First-principles data

amorphous SiO2 with 4.1 OH per nm², etch step (*O)3Si(OH) + HF(g) + HF(g) → (*O)3SiF + HF(g) + H2O(g) (HF replacing OH, with a second HF as the proton's relay), at a site where one Si atom starts bonded to O at 1.60, O at 1.63, O at 1.64, O at 1.64 Å, 1.45 nm² cell | transition-state theory on r²SCAN+rVV10 (remark: this method missed its lab check on barriers; one patch of a glass that a learned potential made; one site of one small amorphous model; the products lie above the transition state; the surface is metastable, as it has a lower form) | log10 of the surface reaction rate constant in s⁻¹ at 25 °C, from the adsorbed state: 1.1 | log10 of the surface reaction rate constant in s⁻¹ at 250 °C, from the adsorbed state: 5.3 | log10 of the surface reaction rate constant in s⁻¹ at 600 °C, from the adsorbed state: 7.6
GaN (10$\bar{1}$0) surface, NH$_2$:Ga = 1:1 and H:N = 1:1 in the top layer, NH$_2$ on Ga and H on N, reaction N-H* + HfCl4 → N-HfCl3* + HCl (first ligand exchange), lateral cell area of 0.99 nm² | transition-state theory on HSE06-D3(BJ)//r²SCAN+rVV10 (remark: r2SCAN+rVV10 missed its lab check on barriers; a higher saddle may lie on the way; the products lie above the transition state) | log10 of the surface reaction rate constant in s⁻¹, starting from the adsorbed state, at 100 °C: 1.2 | log10 of the surface reaction rate constant in s⁻¹, starting from the adsorbed state, at 200 °C: 3.5 | log10 of the surface reaction rate constant in s⁻¹, starting from the adsorbed state, at 300 °C: 5.1 | log10 of the surface reaction rate constant in s⁻¹, starting from the adsorbed state, at 400 °C: 6.1
Ag(111) with 0.9×10¹⁴ cm⁻² Br adsorbed on the terrace, etch step *Ag + *Br → AgBr(g) (the Ag is an adatom, and takes Br from the terrace), A = 1.15 nm² per surface cell | transition-state theory on RPBE//r²SCAN+rVV10 (remark: not checked against measurements; the products lie above the transition state; the saddle may be that of another motion) | log10 of the barrier-crossing rate constant in s⁻¹ at 25 °C: 11.5 | log10 of the barrier-crossing rate constant in s⁻¹ at 250 °C: 11.8 | log10 of the barrier-crossing rate constant in s⁻¹ at 600 °C: 12.0
otherwise hydrogen-terminated Si(110) surface, reaction SiH2Cl2(g) → SiHCl2* + H* (dissociative adsorption) at two bonded surface atoms (bare Si and bare Si), lateral cell area of 1.25 nm² | transition-state theory on rev-vdW-DF2//r²SCAN+rVV10 (remark: r2SCAN+rVV10 missed its lab check on barriers) | log10 of the surface reaction rate constant in s⁻¹, starting from the adsorbed state, at 800 °C: 10.1 | log10 of the surface reaction rate constant in s⁻¹, starting from the adsorbed state, at 1000 °C: 10.3
otherwise hydrogen-terminated Si(110) surface, reaction SiH2Cl2(g) → SiH2Cl* + Cl* (dissociative adsorption) at two bonded surface atoms (bare Ge and bare Ge), lateral cell area of 1.25 nm² | transition-state theory on rev-vdW-DF2//r²SCAN+rVV10 (remark: r2SCAN+rVV10 missed its lab check on barriers) | log10 of the surface reaction rate constant in s⁻¹, starting from the adsorbed state, at 800 °C: 9.5 | log10 of the surface reaction rate constant in s⁻¹, starting from the adsorbed state, at 1000 °C: 9.8
hydrogen-passivated germanium (110) surface, reaction H* + H* → H2(g) (recombinative desorption) at two bonded surface atoms (Ge-H and Sn-H), lateral cell area of 1.36 nm² | transition-state theory on HSE06-D3(BJ)//r²SCAN+rVV10 (remark: r2SCAN+rVV10 missed its lab check on barriers; a higher saddle may lie on the way; the surface rearranged as it relaxed) | log₁₀ of the first-order rate constant for barrier crossing at 300 °C, in s⁻¹: -3.3 | log₁₀ of the first-order rate constant for barrier crossing at 400 °C, in s⁻¹: -0.7 | log₁₀ of the first-order rate constant for barrier crossing at 500 °C, in s⁻¹: 1.1
non-crystalline HfO$_2$ with 6.7 F atoms per square nanometre, etch step *HfF5 + *O + HF(g) + HF(g) → *HfF5-F + *O-H + HF(g) (HF splitting its H-F bond over HfF5 and O, with a second HF as the proton's relay), at a site where one Hf atom starts bonded to F at 1.89, F at 2.06, F at 2.09, F at 2.15, F at 2.16, O at 1.96 Å, 1.19 nm² cell | transition-state theory on HSE06-D3(BJ)//r²SCAN+rVV10 (remark: not checked against measurements; one patch of a glass that a learned potential made; one site of one small amorphous model; the barrier may be largely the molecule's release from another site; the products lie above the transition state; the surface is metastable, as it has a lower form) | log10 of the surface reaction rate constant in s⁻¹ at 25 °C, from the adsorbed state: 5.4 | log10 of the surface reaction rate constant in s⁻¹ at 250 °C, from the adsorbed state: 8.9 | log10 of the surface reaction rate constant in s⁻¹ at 600 °C, from the adsorbed state: 10.8
adsorbate-free Si(001)-(2×1) strained biaxially by +3.0% in the surface plane, reaction Te (adatom) + Si (top layer) → Te (top layer) + Si (adatom) (an adatom's exchange into the top layer), lateral cell area of 2.51 nm² | transition-state theory on HSE06-D3(BJ)//r²SCAN+rVV10 (remark: not checked against measurements; a bare dimer is flat rather than buckled in some state; its electronic state is in doubt; on this stretched face a flat dimer may be lower) | log k (base 10, s⁻¹) relative to the beginning of the reaction pathway, T = 400 °C: 0.6 | log k (base 10, s⁻¹) relative to the beginning of the reaction pathway, T = 600 °C: 3.4 | log k (base 10, s⁻¹) relative to the beginning of the reaction pathway, T = 800 °C: 5.2 | log k (base 10, s⁻¹) relative to the beginning of the reaction pathway, T = 1000 °C: 6.5
fluorinated α-Al$_2$O$_3$(0001) with 15.3×10¹⁴ F/cm², ligand transfer F* + BCl3 → Cl* + BFCl2, which hands Cl to a top Al atom (originally bonded to 3 O and 3 F; already with 1 Cl in place of as many F), A = 1.37 nm² per surface cell | transition-state theory on HSE06-D3(BJ)//r²SCAN+rVV10 (remark: r2SCAN+rVV10 missed its lab check on barriers; a surface atom is also pulled from its site; the products lie above the transition state) | log10 of the surface reaction rate constant in s⁻¹ at 150 °C, from the adsorbed state: -15.8 | log10 of the surface reaction rate constant in s⁻¹ at 250 °C, from the adsorbed state: -10.3 | log10 of the surface reaction rate constant in s⁻¹ at 350 °C, from the adsorbed state: -6.6
β-Si$_3$N$_4$(0001) surface with 6.0 OH groups and 6.0 NH groups per nm², etch step (*N)2(*NH)SiF + HF(g) + HF(g) → (*N)(*NH)SiF2 + *NH + HF(g) (HF breaking the Si-N back bond (to *N), with a second HF as the proton's relay), 1.50 nm² slab model | transition-state theory on HSE06-D3(BJ)//r²SCAN+rVV10 (remark: r2SCAN+rVV10 missed its lab check on barriers; the surface is metastable, as it has a lower form) | log10 k (k in s⁻¹, reaction from the adsorbed state, 25 °C): -6.9 | log10 k (k in s⁻¹, reaction from the adsorbed state, 250 °C): 1.2 | log10 k (k in s⁻¹, reaction from the adsorbed state, 600 °C): 5.4
hexagonal wurtzite ZnO(0001) surface hydroxylated with 5.6 bridge-bonded OH per nm², reaction O-H* + GaEt3 → O-GaEt2* + C2H6 (first ligand exchange), lateral cell area of 1.08 nm² | transition-state theory on RPBE//r²SCAN+rVV10 (remark: r2SCAN+rVV10 missed its lab check on barriers; the polar slab has an unscreened field) | log10 of the rate constant in s⁻¹ from an intermediate at 100 °C: 0.0 | log10 of the rate constant in s⁻¹ from an intermediate at 200 °C: 2.7 | log10 of the rate constant in s⁻¹ from an intermediate at 300 °C: 4.4 | log10 of the rate constant in s⁻¹ from an intermediate at 400 °C: 5.6
bare Si(001)-2×1 surface with one Sb atom buried just below the reaction site, reaction PH3(g) → PH2* + H* (dissociative adsorption) at the two atoms of one dimer (bare Si and bare Si), lateral cell area of 2.36 nm² | transition-state theory on rev-vdW-DF2//r²SCAN+rVV10 (remark: r2SCAN+rVV10 missed its lab check on barriers) | log10 of the surface reaction rate constant in s⁻¹, starting from the adsorbed state, at 800 °C: 9.4 | log10 of the surface reaction rate constant in s⁻¹, starting from the adsorbed state, at 1000 °C: 9.9
H-covered Ge(001)-2×1 with one B atom in place of the first atom's dimer partner, reaction H* + H* → H2(g) (recombinative desorption) at neighbouring atoms of two dimers in one row (Ge-H and Ge-H), B with no H attached, in-plane cell area 2.56 nm2 | transition-state theory on HSE06-D3(BJ)//r²SCAN+rVV10 (remark: r2SCAN+rVV10 missed its lab check on barriers) | log₁₀ of the first-order rate constant for barrier crossing at 300 °C, in s⁻¹: -1.1 | log₁₀ of the first-order rate constant for barrier crossing at 400 °C, in s⁻¹: 1.0 | log₁₀ of the first-order rate constant for barrier crossing at 500 °C, in s⁻¹: 2.6
H-terminated 4H-SiC(000$\bar{1}$) (except at the reaction site), reaction SiH2Cl* + H* → SiH2* + HCl(g) (elimination from an adsorbed fragment; the group's Cl leaves with the other site's H, and its Si atom bonds to that site) at two neighbouring top atoms (C-SiH2Cl and C-H), lateral cell size 0.98 nm² | transition-state theory on rev-vdW-DF2//r²SCAN+rVV10 (remark: not checked against measurements) | base-10 logarithm of the rate constant in s⁻¹ for crossing the activation barrier at 1100 °C: 3.4 | base-10 logarithm of the rate constant in s⁻¹ for crossing the activation barrier at 1350 °C: 4.9 | base-10 logarithm of the rate constant in s⁻¹ for crossing the activation barrier at 1600 °C: 6.0
hydroxylated m-ZrO$_2$(001) with 7.5 bridging OH groups per nm², reaction O-H* + AlMe2(OiPr) → O-AlMe(OiPr)* + CH4 (first ligand exchange), lateral cell area of 1.07 nm² | transition-state theory on r²SCAN+rVV10 (remark: this method missed its lab check on barriers) | log10 of the surface reaction rate constant in s⁻¹, starting from the adsorbed state, at 100 °C: 4.1 | log10 of the surface reaction rate constant in s⁻¹, starting from the adsorbed state, at 200 °C: 5.9 | log10 of the surface reaction rate constant in s⁻¹, starting from the adsorbed state, at 300 °C: 7.1 | log10 of the surface reaction rate constant in s⁻¹, starting from the adsorbed state, at 400 °C: 7.9
amorphous AlF3, ligand transfer F* + AlCl(CH3)2 → Cl* + AlF(CH3)2, which hands Cl to a top Al atom (originally bonded to 5 F), 1.39 nm² cell | transition-state theory on RPBE//r²SCAN+rVV10 (remark: r2SCAN+rVV10 missed its lab check on barriers; a higher saddle may lie on the way; a lower path may exist; one site of one small amorphous model; the barrier may be largely the molecule's release from another site; the products lie above the transition state) | log10 of the surface reaction rate constant in s⁻¹ at 150 °C, from the adsorbed state: 2.6 | log10 of the surface reaction rate constant in s⁻¹ at 250 °C, from the adsorbed state: 4.6 | log10 of the surface reaction rate constant in s⁻¹ at 350 °C, from the adsorbed state: 5.9
otherwise clean GaAs(001)-β2(2×4), reaction Ga(CH3)2* → GaCH3* + CH3* (decomposition of an adsorbed fragment; the group's CH3 moves to a surface Ga atom that is two bonds from its site, and its Ga atom bonds to a surface As atom that is bonded to its site) at a threefold atom at the trench's edge and the dimer atom that it bears (Ga-CH3 and As-Ga(CH3)2), 2.55 nm² cell | transition-state theory on HSE06-D3(BJ)//r²SCAN+rVV10 (remark: r2SCAN+rVV10 missed its lab check on barriers; the surface rearranged as it relaxed) | log₁₀ of the first-order rate constant for barrier crossing at 400 °C, in s⁻¹: 3.0 | log₁₀ of the first-order rate constant for barrier crossing at 550 °C, in s⁻¹: 4.7 | log₁₀ of the first-order rate constant for barrier crossing at 700 °C, in s⁻¹: 5.9
Au(111) with 0.9×10¹⁴ cm⁻² Cl adsorbed on the terrace, etch step *AuCl + *Cl → AuCl2(g) (the Au is an adatom, and takes Cl from the terrace), A = 1.16 nm² per surface cell | transition-state theory on RPBE//r²SCAN+rVV10 (remark: not checked against measurements; the products lie above the transition state; the saddle may be that of another motion) | log10 of the barrier-crossing rate constant in s⁻¹ at 25 °C: 11.5 | log10 of the barrier-crossing rate constant in s⁻¹ at 250 °C: 11.9 | log10 of the barrier-crossing rate constant in s⁻¹ at 600 °C: 12.1
Pt(111) with 0.9×10¹⁴ cm⁻² Br adsorbed on the terrace, etch step *Pt + *Br → PtBr(g) (the Pt is an adatom, and takes Br from the terrace), A = 1.07 nm² per surface cell | transition-state theory on RPBE//r²SCAN+rVV10 (remark: not checked against measurements; another form of the site takes a further ligand with no barrier; its electronic state is in doubt; the products lie above the transition state; the saddle may be that of another motion) | log10 of the barrier-crossing rate constant in s⁻¹ at 25 °C: 11.6 | log10 of the barrier-crossing rate constant in s⁻¹ at 250 °C: 12.1 | log10 of the barrier-crossing rate constant in s⁻¹ at 600 °C: 12.3
OH-terminated amorphous Ta$_2$O$_5$ (4.7 OH/nm²), reaction O-HfCl3* + H2O → O-HfCl2(OH)* + HCl (co-reactant's ligand exchange; following O-H* + HfCl4 → O-HfCl3* + HCl; the grafted Hf is bonded to two O and one OH of the surface), lateral cell area of 1.27 nm² | transition-state theory on HSE06-D3(BJ)//r²SCAN+rVV10 (remark: r2SCAN+rVV10 missed its lab check on barriers; a lower path may exist; one patch of a glass that a learned potential made; other bonds change too; the barrier may be largely the molecule's release from another site; the products lie above the transition state) | log10 of the surface reaction rate constant in s⁻¹, starting from the adsorbed state, at 400 °C: 6.8
AlN (10$\bar{1}$0) surface, NH$_2$:Al = 1:1 and H:N = 1:1 in the top layer, NH$_2$ on Al and H on N, reaction N-H* + AlBr3 → N-AlBr2* + HBr (first ligand exchange), lateral cell area of 0.93 nm² | transition-state theory on rev-vdW-DF2//r²SCAN+rVV10 (remark: r2SCAN+rVV10 missed its lab check on barriers; the products lie above the transition state) | log10 of the surface reaction rate constant in s⁻¹, starting from the adsorbed state, at 100 °C: 5.4 | log10 of the surface reaction rate constant in s⁻¹, starting from the adsorbed state, at 200 °C: 6.8 | log10 of the surface reaction rate constant in s⁻¹, starting from the adsorbed state, at 300 °C: 7.7 | log10 of the surface reaction rate constant in s⁻¹, starting from the adsorbed state, at 400 °C: 8.3
uncovered Cu(111) surface, etch step HCl(g) → Cl (on 3 Cu) + H (on 3 Cu) (HCl breaking its H-Cl bond), A = 0.88 nm² per surface cell | transition-state theory on r²SCAN+rVV10 (remark: not checked against measurements) | log10 of the surface reaction rate constant in s⁻¹ at 25 °C, from the adsorbed state: 11.2 | log10 of the surface reaction rate constant in s⁻¹ at 250 °C, from the adsorbed state: 11.4 | log10 of the surface reaction rate constant in s⁻¹ at 600 °C, from the adsorbed state: 11.6
(100) facet of HfF$_4$, ligand transfer F* + AlCl(CH3)2 → Cl* + AlF(CH3)2, which hands Cl to a top Hf atom (originally bonded to 6 F), A = 1.52 nm² per surface cell | transition-state theory on r²SCAN+rVV10 (remark: this method missed its lab check on barriers; a higher saddle may lie on the way; a lower path may exist; the products lie above the transition state) | log10 of the surface reaction rate constant in s⁻¹ at 150 °C, from the adsorbed state: 9.0 | log10 of the surface reaction rate constant in s⁻¹ at 250 °C, from the adsorbed state: 9.7 | log10 of the surface reaction rate constant in s⁻¹ at 350 °C, from the adsorbed state: 10.2
adsorbate-free Si(001)-(2×1) strained biaxially by +3.0% in the surface plane, reaction N (adatom) + Si (top layer) → N (top layer) + Si (adatom) (an adatom's exchange into the top layer), lateral cell area of 2.51 nm² | transition-state theory on HSE06-D3(BJ)//r²SCAN+rVV10 (remark: not checked against measurements; a bare dimer is flat rather than buckled in some state; its electronic state is in doubt; on this stretched face a flat dimer may be lower) | log₁₀ of the first-order rate constant for barrier crossing at 400 °C, in s⁻¹: 3.7 | log₁₀ of the first-order rate constant for barrier crossing at 600 °C, in s⁻¹: 5.8 | log₁₀ of the first-order rate constant for barrier crossing at 800 °C, in s⁻¹: 7.2 | log₁₀ of the first-order rate constant for barrier crossing at 1000 °C, in s⁻¹: 8.1